According to DFT (PBEsol), Mg4Zn2S3Te3 [P3m1, trigonal] (on the lattice of Cd4Zn2S3Te3) has a mean nearest-neighbour (NN) spacing of 2.502 Å and an average nearest-neighbor distance at the 4-coordinate Mg site of 2.633 Å.

According to DFT (PBEsol), BaV3O8 [C2/m, monoclinic] has an atomic volume of 15 Å³ per atom.

According to PET-OMAD-S (machine-learned potential), HgPbZnCdS4 [Cm, monoclinic] has a formation enthalpy of -0.5 eV atom⁻¹.

According to r2SCAN+D3(BJ), InSbSe2Te [P3m1, trigonal] has a C33 of 43.49 GPa, a C44 of 10.49 GPa and a Hill-averaged Poisson ratio of 0.296.